We ran r2SCAN on NpSc2AuO8 (space group C2/m, No. 12) and found that its calculated minimum direct band gap is 0.75 eV and its calculated fundamental gap including spin–orbit effects is 0.70 eV.